formula  theory  remark  distance to the nearest Os atom (at the easiest hop's saddle) [Å]  height above the clean surface's outermost atom (at the easiest hop's saddle) [Å]  Bader charge (at the easiest hop's saddle) [e]  magnitude of its Hirshfeld spin moment (at the easiest hop's saddle) [μB]
a single Ru adatom on Os(0001)  r²SCAN+rVV10  functionals disagree on its spin  2.41  1.94  0.12  2.04